Pd8Cu2Bi in C2/m by r²SCAN -> ⟨q_Bader⟩(Pd) -0.16 e, ⟨q_Bader⟩(Cu) 0.27 e, ⟨q_Bader⟩(Bi) 0.72 e
Co3 Te8 in R-3, rhombohedral by r²SCAN -> ⟨q_Bader⟩(Co) 0.20 e, ⟨q_Bader⟩(Te) -0.08 e
Al4 Au3 La2 Si2 in Cmmm, orthorhombic by r²SCAN -> ⟨q_Bader⟩(La) 1.54 e, ⟨q_Bader⟩(Au) -2.97 e, ⟨q_Bader⟩(Al) 1.75 e, ⟨q_Bader⟩(Si) -0.58 e
K3Mn2Cl2F5 in I4/mmm by r²SCAN+U -> ⟨q_Bader⟩(K) 0.88 e, ⟨q_Bader⟩(Mn) 1.61 e, ⟨q_Bader⟩(Cl) -0.80 e, ⟨q_Bader⟩(F) -0.85 e
Co2 Ni3 Pt3 in Immm, orthorhombic by r²SCAN -> ⟨q_Bader⟩(Co) 0.41 e, ⟨q_Bader⟩(Ni) 0.30 e, ⟨q_Bader⟩(Pt) -0.57 e
Al6 Cr1 O16 Sr4 in I-4m2, tetragonal by r²SCAN -> ⟨q_Bader⟩(Sr) 1.68 e, ⟨q_Bader⟩(Al) 2.57 e, ⟨q_Bader⟩(Cr) 2.18 e, ⟨q_Bader⟩(O) -1.52 e
LaGa4Am3O12 in Pm by r²SCAN -> ⟨q_Bader⟩(La) 2.15 e, ⟨q_Bader⟩(Ga) 2.00 e, ⟨q_Bader⟩(Am) 2.09 e, ⟨q_Bader⟩(O) -1.37 e
FePd3 in Imm2 by r²SCAN -> ⟨q_Bader⟩(Fe) 0.77 e, ⟨q_Bader⟩(Pd) -0.26 e
Ge1 S2 Sc4 in Cmcm, orthorhombic by r²SCAN -> ⟨q_Bader⟩(Sc) 1.42 e, ⟨q_Bader⟩(Ge) -2.20 e, ⟨q_Bader⟩(S) -1.74 e
Sr8P5Br in I-4 by r²SCAN+rVV10 -> ⟨q_Bader⟩(Sr) 1.39 e, ⟨q_Bader⟩(P) -2.05 e, ⟨q_Bader⟩(Br) -0.91 e
Al3 Ni4 Ti2 in P-3m1, trigonal by r²SCAN -> ⟨q_Bader⟩(Ti) 1.36 e, ⟨q_Bader⟩(Ni) -1.56 e, ⟨q_Bader⟩(Al) 1.17 e
Ag5 In6 Sr3 in Pmmn, orthorhombic by r²SCAN -> ⟨q_Bader⟩(Sr) 1.37 e, ⟨q_Bader⟩(Ag) -0.65 e, ⟨q_Bader⟩(In) -0.14 e